| crystal | case | method | result |
|---|---|---|---|
| aqueous [VOCl(OH)(H2O)3]⁺ | distorted octahedral, singlet | B3LYP-D4/C-PCM with no outer waters | vanadium–chlorine bond length 2.244 angstrom; vanadium–oxo bond distance 1.562 angstrom; d(V–OH) 1.760 angstrom; distance from V to the nearest coordinated water oxygen 2.076 angstrom; largest V–Ow bond distance 2.287 angstrom |
| [VCl(H2O)5]+ in water | oct., spin mult. 4 | B3LYP-D4/C-PCM with no outer waters | vanadium–chlorine bond length 2.464 angstrom; distance from V to the nearest coordinated water oxygen 2.167 angstrom; largest V–Ow bond distance 2.174 angstrom |